Computed values

r2SCAN with HSE06 band edges predicts that N on O's site in Ge(SO3)2 (P21/c) (site 4e at 0.28 0.17 0.97) has a ZPL position for electron capture by a center of charge 0 of 2.06 eV, a relaxation energy E_rel (electron capture, initial charge 0) of 1.31 eV, an average phonon energy for electron capture in charge state 0 of 91 meV, a lower-bound estimate of the Huang–Rhys parameter S for electron trapping in charge state 0 of 14.4 and a classical activation energy for non-radiative electron capture by a centre of charge 0 of 0.11 eV.

r2SCAN with HSE06 band edges gives substitutional F on the O site (FO) in monoclinic Bi2Si2O7 (No. 12) (site 8j at 0.25 0.15 0.25) (remark: further charges may be stable) a zero-phonon line energy E_ZPL for capture of a hole by the defect with charge 0 of 2.55 eV, a lattice relaxation energy for hole capture by the 0 charge state of 1.60 eV, a mean energy of the phonons coupled to hole capture by a centre of charge 0 of 43 meV, a Huang–Rhys factor (lower bound) for hole capture in the 0 charge state of 37.4, a classical barrier height Eb for nonradiative h⁺ capture at q = 0 of 0.14 eV and a luminescence peak if a centre of charge 0 captures a hole radiatively of 0.95 eV.

r2SCAN with HSE06 band edges gives substitutional Li on the Sr site (LiSr) in rhombohedral Sr3InRhO6 (strontium indium rhodium oxide) (No. 167) (remark: further charges may be stable) a ZPL position for electron capture by a center of charge 0 of 2.48 eV, a relaxation energy E_rel (electron capture, initial charge 0) of 0.66 eV, an average phonon energy for electron capture in charge state 0 of 60 meV, a lower-bound estimate of the Huang–Rhys parameter S for electron trapping in charge state 0 of 11.1, a classical activation energy for non-radiative electron capture by a centre of charge 0 of 1.25 eV and an emission peak energy for radiative electron capture in charge state 0 of 1.82 eV.

r2SCAN with HSE06 band edges predicts that substitutional N on the O site (NO) in monoclinic K4B10O15(OH)4 (No. 15) (site 8f at 0.17 0.49 0.03) has a ZPL position for electron capture by a center of charge 0 of 4.07 eV, a relaxation energy E_rel (electron capture, initial charge 0) of 1.40 eV, an average phonon energy for electron capture in charge state 0 of 120 meV, a classical activation energy for non-radiative electron capture by a centre of charge 0 of 1.27 eV, an emission peak energy for radiative electron capture in charge state 0 of 2.67 eV and a full width at half maximum of the emission band at 300 K for electron capture at charge 0 of 0.98 eV.

r2SCAN with HSE06 band edges predicts that substitutional N on the O site (NO) in orthorhombic ZnPt3O6 (zinc platinum oxide) (No. 65) (site 8p at 0.21 0.37 0) has a ZPL position for electron capture by a center of charge 0 of 1.01 eV, a relaxation energy E_rel (electron capture, initial charge 0) of 0.60 eV, an average phonon energy for electron capture in charge state 0 of 41 meV, a lower-bound estimate of the Huang–Rhys parameter S for electron trapping in charge state 0 of 14.6 and a classical activation energy for non-radiative electron capture by a centre of charge 0 of 0.07 eV.

r2SCAN with HSE06 band edges predicts that substitutional Li on the Zn site (LiZn) in orthorhombic ordered Mg0.25Zn0.75O (No. 31) (site 4b at 0.25 0.33 0.5) (remark: further charges may be stable) has a ZPL position for electron capture by a center of charge 0 of 2.40 eV, a relaxation energy E_rel (electron capture, initial charge 0) of 0.69 eV, an average phonon energy for electron capture in charge state 0 of 50 meV, a lower-bound estimate of the Huang–Rhys parameter S for electron trapping in charge state 0 of 13.7, a classical activation energy for non-radiative electron capture by a centre of charge 0 of 1.05 eV and an emission peak energy for radiative electron capture in charge state 0 of 1.70 eV.

r2SCAN with HSE06 band edges predicts that substitutional Mg on the Li site (MgLi) in rhombohedral Li7TaO6 (lithium tantalum oxide) (No. 146) (site 3a at 0 0 0) (remark: further charges may be stable) has a zero-phonon line energy E_ZPL for capture of a hole by the defect with charge 0 of 4.69 eV, a lattice relaxation energy for hole capture by the 0 charge state of 1.15 eV, a mean energy of the phonons coupled to hole capture by a centre of charge 0 of 85 meV, a Huang–Rhys factor (lower bound) for hole capture in the 0 charge state of 13.5, a classical barrier height Eb for nonradiative h⁺ capture at q = 0 of 2.73 eV and a luminescence peak if a centre of charge 0 captures a hole radiatively of 3.54 eV.

r2SCAN with HSE06 band edges predicts that an Y antisite on the Ba site (YBa) in orthorhombic Ba2Y(CO3)2F3 (No. 60) (remark: further charges may be stable) has a zero-phonon line energy E_ZPL for capture of a hole by the defect with charge -1 of 5.05 eV, a lattice relaxation energy for hole capture by the -1 charge state of 1.94 eV, a mean energy of the phonons coupled to hole capture by a centre of charge -1 of 91 meV, a Huang–Rhys factor (lower bound) for hole capture in the -1 charge state of 21.3, a classical barrier height Eb for nonradiative h⁺ capture at q = -1 of 1.24 eV and a luminescence peak if a centre of charge -1 captures a hole radiatively of 3.11 eV.

r2SCAN+rVV10 with HSE06 band edges predicts that a native Se interstitial (Se_{i}) in tetragonal Cd4BeSe5 (cadmium beryllium selenide) (No. 82) has a ZPL position for electron capture by a center of charge +1 of 1.50 eV, a relaxation energy E_rel (electron capture, initial charge +1) of 0.36 eV, an emission peak energy for radiative electron capture in charge state +1 of 1.14 eV and a full width at half maximum of the emission band at 300 K for electron capture at charge +1 of 0.33 eV.

DFT-HSE06 predicts that substitutional N on the O site (NO) in orthorhombic strontium yttrate (No. 62) (site 4c at 0.29 0.25 0.82) (remark: further charges may be stable) has a ZPL position for electron capture by a center of charge 0 of 3.22 eV, a relaxation energy E_rel (electron capture, initial charge 0) of 1.00 eV, an average phonon energy for electron capture in charge state 0 of 52 meV, a lower-bound estimate of the Huang–Rhys parameter S for electron trapping in charge state 0 of 19.4, a classical activation energy for non-radiative electron capture by a centre of charge 0 of 1.22 eV and an emission peak energy for radiative electron capture in charge state 0 of 2.22 eV.

DD-RSH-CAM gives substitutional Mo on the In site (MoIn) in bixbyite indium sesquioxide (site 24d at 0.28 0 0.25) (remark: further charges may be stable) a zero-phonon line energy E_ZPL for capture of a hole by the defect with charge +2 of 2.10 eV, a lattice relaxation energy for hole capture by the +2 charge state of 1.00 eV, a mean energy of the phonons coupled to hole capture by a centre of charge +2 of 74 meV, a Huang–Rhys factor (lower bound) for hole capture in the +2 charge state of 13.5, a classical barrier height Eb for nonradiative h⁺ capture at q = +2 of 0.30 eV and a luminescence peak if a centre of charge +2 captures a hole radiatively of 1.09 eV.

r2SCAN+rVV10 with HSE06 band edges gives substitutional Li on the Mg site (LiMg) in cubic ordered Mg0.25Cd0.75Se (No. 215) (remark: further charges may be stable) a ZPL position for electron capture by a center of charge 0 of 1.66 eV, a relaxation energy E_rel (electron capture, initial charge 0) of 0.55 eV, an average phonon energy for electron capture in charge state 0 of 20 meV, a lower-bound estimate of the Huang–Rhys parameter S for electron trapping in charge state 0 of 27.1, a classical activation energy for non-radiative electron capture by a centre of charge 0 of 0.56 eV and an emission peak energy for radiative electron capture in charge state 0 of 1.11 eV.